SnSTe (R3m); PBEsol; electronic DOS in a window of about ±0.2 eV centered on the Fermi energy: 0.594 states/eV per atom; ⟨v_F⟩: 6.472 10⁵ m/s
La2WS6 (R-3), at 4.5 GPa; PBE (remark: doubtful); electronic DOS in a window of about ±0.2 eV centered on the Fermi energy: 0.216 states/eV per atom
Be3In intermetallic (P-6m2), lattice fixed to that of Be3Al; PBEsol; electronic DOS in a window of about ±0.2 eV centered on the Fermi energy: 0.264 states/eV per atom; ⟨v_F⟩: 9.333 10⁵ m/s
CoOCl, 2D slab; AM05 (remark: doubtful); electronic DOS in a window of about ±0.2 eV centered on the Fermi energy: 0.262 states/eV per atom